Simulation summary

With optB88-vdW//rev-vdW-DF2, we obtain for the reaction Si3H8* → SiH3SiH2SiH2* + H* on Si-terminated NbSi2(10-12) precovered with 7.8 CH3O per nm² (1.53 nm² cell) (remark: the same calculation in rev-vdW-DF2 missed its lab check on clean surfaces' barriers; the surface itself rearranges; an adsorbed state may be short-lived; it may split as it lands; the barrier may be too high, as the path starts above the reactants' lowest state; the layer rearranges into a higher form than its reference, and a lower one may exist) an activation energy (E_a) relative to the adsorbed reactant state of 1.91 eV.

Calculations on the band of the C-H stretch of CH bonded to three Si (one mode per cell) at the reacting site before the step Cl* + H* → HCl(g) (at the two atoms of one dimer (Si-Cl and C-H)) on otherwise clean Si(001)-(2×1) surface (2.4 nm² surface cell) with DFT (PBEsol) (remark: not checked against measurements) yield an absolute IR intensity A per cell (E-field perpendicular to the surface) of 0.2 km/mol.

Calculations on a Ga atom (bonded to 4 O; 3.93 Å from the defect) at an O vacancy with one H 6.0 Å away (charge -1; as H on metal; the missing O was bonded to 1 In and 2 Ga; the metals nearest to the vacant site are In at 2.0 Å, Zn at 2.3 Å, Ga at 2.5 Å, Ga at 3.0 Å and In at 3.1 Å) in amorphous oxide with a metal composition of In:Ga:Zn = 2:3:1 with LAK on r2SCAN geometries (remark: such values missed their lab check; a learned potential made the glass; it may ionize in a larger cell; metals trap two of the electrons, and in HSE06 such forms are almost never as stable as charge +1) yield a ⁷¹Ga C_Q of 12.5 MHz.

With r2SCAN ΔSCF on r2SCAN+rVV10 geometries, we obtain for a C atom (in a molecule with no bond to the surface; bonded to 3 H and O; one of 3 alike) of intact adsorbed B(OMe)3 on (101) face of alpha-cristobalite SiO2 carrying 4.9 hydroxyls per square nanometre as single silanols (θ = 0.61 nm⁻²) (remark: not checked against measurements) a core-level C 1s binding-energy shift (relative to C bonded to 3 H and O in gaseous B(OMe)3) of 0.20 eV, an initial-state part of the C 1s shift (relative to C bonded to 3 H and O in gaseous B(OMe)3) of 0.99 eV and a final-state (screening) part of the C 1s shift (relative to C bonded to 3 H and O in gaseous B(OMe)3) of -0.79 eV.

Calculations on outward diffusion of B at the stepped Rh(211) surface (1.4 B atoms/nm², from its most stable site up to 2.15 Å deep to that on the surface) with rev-vdW-DF2 + harmonic transition-state theory (remark: not checked against measurements) yield a log₁₀ rate constant (s⁻¹) at 200 °C of 7.6, a log₁₀ rate constant (s⁻¹) at 300 °C of 8.6 and a log₁₀ rate constant (s⁻¹) at 400 °C of 9.3.

With HSE06 on r2SCAN geometries, we obtain for AlN (space group P63mc) doped with 1.3×10²¹ cm⁻³ Sb (2.78% of the N sublattice) (neutral dopants in a periodic supercell, undoped r2SCAN lattice parameters, without SOC) (remark: not checked against measurements) a calculated first moment of the lowest in-gap impurity band above the VBM of 1.62 eV, a calculated bottom of the lowest-lying impurity band within the bandgap, relative to the VBM of 1.58 eV, a calculated top of the lowest impurity-derived gap band above E_v of 1.75 eV, an occupation of the lowest impurity band in the band gap of 100 %, a localisation on the Sb atom of the lowest in-gap impurity band of 54 % and a weight on atoms neighboring Sb of the lowest impurity band in the band gap of 14 %.

With HSE06 hybrid DFT, we obtain for a regular near-interface Si-O bond for (100)-oriented orthorhombic Hf0.5Zr0.5O2 on amorphous SiO2 (0.1 Å into the amorphous SiO2 from interface 2, total charge 0, reaction: among the atoms of Si-O + H2, a step that breaks Si-O and H-H and forms Zr-O, Si-H and O-H) (remark: one path at one site in one model; not checked against measurements) an E_IS relative to neutral site + H2(g) of -0.02 eV and a relative energy of the final state (zero: separated neutral site and H2 gas molecule) of 1.82 eV.

With r2SCAN+rVV10, we obtain for Ga on Sn's site in free-standing monolayer SnSe (puckered) (remark: not checked against measurements) a neutral-defect formation energy with μ_Ga from solid Ga and μ_Sn from α-Sn of 0.52 eV.

Calculations on the reaction N-InMe(NH2)* + NH3 → N-In(NH2)2* + CH4 (co-reactant's ligand exchange; following N-H* + InMe3 → N-InMe2* + CH4 and then N-InMe2* + NH3 → N-InMe(NH2)* + CH4; the grafted In is bonded to one N and two NH2 of the surface) on β-Si3N4(0001) with respective NH2 and NH surface densities of 6.0 and 6.0 nm⁻² (cell area 1.50 nm²) with transition-state theory on rev-vdW-DF2//r2SCAN+rVV10 (remark: r2SCAN+rVV10 missed its lab check on barriers) yield a base-10 logarithm of the forward reaction rate constant (s⁻¹) from the adsorbed complex at 300 °C of 0.0 and a base-10 logarithm of the forward reaction rate constant (s⁻¹) from the adsorbed complex at 400 °C of 1.8.

With DFT (PBEsol), we obtain for randomly placed interstitial B atoms in Al3Sc (Pm-3m) (12.0 per 100 lattice sites) a ρ of 2.97 g/cc and a relative volume difference from the pristine crystal with the same number of sites (uncertain by 0.5 percentage points or more) of 8.2 %.

Calculations on an N vacancy near the interface of SiO2 on Si3N4 (model 2) (within non-crystalline Si3N4, 0.0 Å from interface no. 1) with r2SCAN meta-GGA (remark: one site in one model; the same calculation in HSE06 missed its lab check) yield a (0/-1) charge transition level above the a-Si3N4 VBM of 2.17 eV.

Calculations on the nearest metal to an H on metal at an O vacancy holding two H (charge 0) in amorphous In-Zn-O with In:Zn = 2:1 with LAK ΔSCF on r2SCAN geometries (remark: not checked against measurements; a learned potential made the glass; some sites aren't minima in HSE06; some sites include a lasting rearrangement of the glass) yield an average In 3d binding energy shift for 12 sites occupied by In, with respect to the In average in the defect-free film of -0.07 eV, an In 3d BE shift vs. the defect-free film's In mean (lowest of 12 In sites) of -0.59 eV, an In 3d core-level binding energy shift relative to the In average in the defect-free film (maximum over 12 sites where the atom is In) of 0.25 eV, a 1σ width of the In 3d core-level shift (CLS) distribution for the 12 sites where that species is In of 0.28 eV, a ΔE_B(In 3d) averaged over the 6 sites with a first coordination shell of 4 O and 1 H, measured from the mean In value in the film without defects of 0.07 eV and a ΔE_B(In 3d) averaged over the 5 sites with a first coordination shell of 5 O and 1 H, measured from the mean In value in the film without defects of -0.28 eV.